Computed values

r²SCAN predicts that a nearest-neighbor H$_\text{i}$–S$_\text{O}$ pair in β-Ga$_{2}$O$_{3}$ (C2/m) (charge +1, on the O site with 3 Ga at 1.84 to 1.94 Å, atom: Ga with 3 O at 1.81 to 1.86 Å and 1 S at 2.19 Å, 2.2 Å from the defect) has a ground-state partial charge on gallium from Bader analysis of 1.77 e and a Δq$_{Bader}$(Ga) relative to the pristine bulk of -0.14 e.

r²SCAN predicts that a Mg$_\text{Ga}$ center in wurtzite GaN (P6$_{3}$mc) (charge -1, atom: Ga with 4 N at 1.91 to 1.96 Å, 3.2 Å from the defect) has a ground-state partial charge on gallium from Bader analysis of 1.61 e and a Δq$_{Bader}$(Ga) relative to the pristine bulk of 0.00 e.

r2SCAN on r2SCAN+rVV10 geometries gives a surface Ga atom (bonded to 3 As, and to Cl of the adsorbate; 0.2 Å below the adsorbate-free surface's top heavy atom) beside reacted SiH2Cl2 (split into ClH2Si (on As) and Cl (on Ga)) on bare GaAs(110) (coverage 0.74 per nm²) (remark: other products may be lower) a Bader effective charge of gallium in the ground state of 0.95 e and a Bader charge on core-ionised Ga, counting the hole's positive charge of 0.95 e.

r2SCAN on r2SCAN+rVV10 geometries predicts that a surface Ga atom (bonded to 5 O; 1.4 Å below the adsorbate-free surface's top heavy atom) beside intact adsorbed Si2Cl6 on am-InGaZnO$_{4}$ with a surface OH concentration of 6.9 per nm² (surface coverage 0.86 nm⁻²) (remark: one small patch, and a learned potential made the glass; the surface is metastable, as it has a lower form; at best metastable, as a reacted form is lower; a bond of the surface opens) has a Bader effective charge of gallium in the ground state of 1.92 e and a Bader charge on core-ionised Ga, counting the hole's positive charge of 2.32 e.